Simulation summary

With r2SCAN, we obtain for an O atom (bonded to 2 In, 1 Ga and 1 Zn; to 1 In, 1 Ga and 1 Zn without the defect; 2.61 Å from the defect) at an O vacancy holding one H (charge +1; as H on metal; the missing O was bonded to 2 In and 1 Zn; nearest metals In at 2.1 Å, In at 2.1 Å, Zn at 2.3 Å, Ga at 2.9 Å and Zn at 3.1 Å) in amorphous InGaZnO4 (a-InGaZnO4) (remark: such values missed their lab check; a learned potential made the glass; the structure isn't a minimum in HSE06) a ¹⁷O quadrupole coupling C_Q (eQV_zz/h) of 2.37 MHz and an asymmetry ηQ of the quadrupole coupling tensor of 0.84.